Computed values

Compound  Space group  Case  Functional  Result
WNb$_{3}$Se$_{8}$  P$\bar{6}$m2, no. 187  -  HSE06+D3(BJ)  calculated VBM–CBM gap 0.0 eV
Hf6NO  P-3  +2% biaxial strain in the (0001) plane  HSE06  calculated VBM–CBM gap 0.0 eV
CoPTe  P2$_{1}$3, no. 198  -  PET-OMAD-S (machine-learned potential)  volume 16 Å^3/atom
Mo2Sb3  R-3c  -  HSE12  calculated VBM–CBM gap 0.0 eV